Crystal	Space group	System	Method	Remark	Result
NbAs	I41md	free-standing 0.43 nm diameter [110] nanowire, 4 atoms per repeat, as Nb2As2	PBEsol on rescaled r2SCAN geometries	this method missed its lab check on elements' work functions	work function 4.51 eV
Al2Cu	I4/mcm, tetragonal	free-standing [001] nanowire (d = 0.83 nm), 18-atom Al12Cu6 repeat unit	RPBE on rescaled r2SCAN geometries	this method missed its lab check on elements' work functions	work function 4.40 eV
platinum (111) surface, bare before adsorption, with 5.0 × 10¹⁴ O atoms/cm² adsorbed	-	cell area 0.80 nm²	rev-vdW-DF2//r2SCAN+rVV10	r2SCAN+rVV10 missed its lab check on level shifts; r2SCAN+rVV10's magnetism here may be an artefact	work function 6.12 eV; change in work function from the unmodified surface 0.19 eV
CO-covered Ni(111)	-	A = 0.85 nm²	rev-vdW-DF2	-	work function (9.4 per nm²) 7.05 eV; mean Bader charge per adsorbate (9.4 per nm²) -0.29 e; work function (11.8 per nm²) 7.17 eV; mean Bader charge per adsorbate (11.8 per nm²) -0.27 e; work function (14.2 per nm²) 6.93 eV; mean Bader charge per adsorbate (14.2 per nm²) -0.23 e
pseudomorphic Ag on Mg(0001)	-	2 monolayers	r2SCAN+rVV10	-	work function 4.22 eV; shortest distance from the first layer to substrate Mg 2.82 Å; magnitude of the top layer's Hirshfeld spin moment per atom 0.00 μB; top layer's d-band centre relative to the Fermi level -4.17 eV
pseudomorphic niobium on gold (110)	-	3 ML	r2SCAN+rVV10	-	work function 3.62 eV; shortest distance from the first layer to substrate Au 2.85 Å; Bader charge per atom of the first layer 0.77 e; magnitude of the top layer's Hirshfeld spin moment per atom 0.36 μB; top layer's d-band centre relative to the Fermi level 0.72 eV
an adlayer of acac on Ru(10-11)	-	0.93 nm² cell, acac: acetylacetonate	rev-vdW-DF2	-	work function (1.1 per nm²) 4.27 eV; mean Bader charge per adsorbate (1.1 per nm²) -1.07 e; work function (2.2 per nm²) 3.68 eV; mean Bader charge per adsorbate (2.2 per nm²) -1.04 e; work function (3.2 per nm²) 3.07 eV; mean Bader charge per adsorbate (3.2 per nm²) -0.90 e
surface-bound SiH on the mixed Ru/Si-terminated (110) plane of RuSi with the CsCl crystal structure	-	A = 0.97 nm²	rev-vdW-DF2	-	work function (1.0 per nm²) 4.89 eV; mean Bader charge per adsorbate (1.0 per nm²) 0.42 e; work function (4.1 per nm²) 4.84 eV; mean Bader charge per adsorbate (4.1 per nm²) 0.16 e; work function (8.2 per nm²) 4.54 eV; mean Bader charge per adsorbate (8.2 per nm²) 0.19 e